Computed values

Formula  Space group  Method  Result
V5NbN3  #8  PET-OMat-S (machine-learned potential)  polycrystalline shear wave velocity 4.131 km s⁻¹; Debye temperature from elastic constants 615.8 K
Zn2PdBa  #160  PBEsol  bulk resistivity × MFP, directional mean 13.03 10⁻¹⁶ Ω m²; basal-plane resistivity scaling figure of merit (ρ0λ) 11.12 10⁻¹⁶ Ω m²; ρλ along the c-axis 19.88 10⁻¹⁶ Ω m²; isotropic Poisson ratio (VRH) 0.341; vL (polycrystal) 3.402 km s⁻¹; polycrystalline shear wave velocity 1.673 km s⁻¹
Sn2Se3S  #42  HISS  theoretical bandgap energy 0.00 eV
AgPd5  #123  r²SCAN  DOS within ~0.2 eV of EF 1.545 states/eV per atom; direction-averaged ωp 5.604 eV; Drude ħω_p (ab-plane component) 5.913 eV; c-axis Drude plasma frequency 4.926 eV; bulk resistivity × MFP, directional mean 7.910 10⁻¹⁶ Ω m²; basal-plane resistivity scaling figure of merit (ρ0λ) 6.537 10⁻¹⁶ Ω m²